Simulation summary

With DD-RSH-CAM, we obtain for a Ru substitutional on Ga (Ru_Ga) in GaAl7N8 (Cm, monoclinic) (an ordered alloy) a closest ruthenium–nitrogen distance, charge state +3 of 1.84 Å, an off-center distance of the Ru dopant, charge state +3 of 0.05 Å, a closest ruthenium–nitrogen distance, charge state +2 of 1.86 Å, an off-center distance of the Ru dopant, charge state +2 of 0.11 Å, a closest ruthenium–nitrogen distance, charge state +1 of 1.93 Å and an off-center distance of the Ru dopant, charge state +1 of 0.11 Å. Calculations on a Ru interstitial defect (Ru_i) in h-boron nitride (P63/mmc, hexagonal) with DD-RSH-CAM yield a closest ruthenium–nitrogen distance, charge state +2 of 2.19 Å, a closest ruthenium–nitrogen distance, charge state +1 of 2.24 Å, a closest ruthenium–boron distance, charge state 0 of 2.34 Å, a closest ruthenium–boron distance, charge state -1 of 2.09 Å and a closest ruthenium–boron distance, charge state -2 of 1.98 Å. Calculations on a Ru substitutional on Sc (Ru_Sc) in ScAl7N8 (Cm, monoclinic) (an ordered alloy) with HSE06 yield a closest ruthenium–nitrogen distance, charge state 0 of 1.99 Å, an off-center distance of the Ru dopant, charge state 0 of 0.17 Å, a closest ruthenium–nitrogen distance, charge state -1 of 2.06 Å, an off-center distance of the Ru dopant, charge state -1 of 0.24 Å, a closest ruthenium–nitrogen distance, charge state -2 of 2.13 Å and an off-center distance of the Ru dopant, charge state -2 of 0.34 Å.